Simulation summary

## zinc-blende Si0.5Ge0.5 in F-43m, cubic, interstitial Mn atom (Mn_{i}), an ordered alloy, charge +1, spin 2, about C3v symmetry, nucleus: Ge with 4 Si at 2.40 Å, 4.8 Å from the atom with the most spin
DD-PBE0 on HSE06 geometries results
Voronoi spin population of the atom: 0.001 electrons